DFT results

compound, space group, functional, ΔE_ads of undissociated H₂ at the r²SCAN level [eV]
Y₃GaO(010) slab, Cmcm, r2SCAN meta-GGA, -0.37
ZrTaN₃(100) slab, Pnma, r2SCAN meta-GGA, -0.12